Calculated properties

## HZO (Pc, monoclinic), Au substitutional on Hf (AuHf), spin magnetic moments of 0 and 1 μB in charge states -1 and -2, respectively
HSE06 hybrid DFT results
remark: from an extrapolated curve; such barriers missed their lab check, and real ones can be far lower
classical electron capture barrier at charge -1 from the configuration coordinate diagram: 0.34 eV

## beta-gallium oxide (C2/m, monoclinic), Zn substitutional on Ga (ZnGa), Ga site with 4 O ligands, mean bond length 1.84 Å, net spin moment 2 μB when the charge is +1 and 1 μB when it is 0, metastable geometry at charge 0
r2SCAN meta-GGA results
remark: one charge would lose its carrier to a band; the host also self-traps holes; from an extrapolated curve; such barriers missed their lab check, and real ones can be far lower
classical hole capture barrier at charge 0 from the configuration coordinate diagram: 0.16 eV
Marcus barrier for hole capture in charge state 0: 0.18 eV

## baddeleyite-type hafnium oxide, N–N complex (NO–NO), at O sites with 3 Hf neighbors (average 2.08 Å) and 3 Hf neighbors (average 2.08 Å), spin moment 1 μB in the +3 charge state and 2 μB in the +2 charge state, with the +2 charge state in a metastable structure
HISS results
remark: it has rearranged away from the named sites; the host also self-traps holes; such barriers missed their lab check, and real ones can be far lower
classical hole capture barrier at charge +2 from the configuration coordinate diagram: 0.26 eV
Marcus barrier for hole capture in charge state +2: 0.24 eV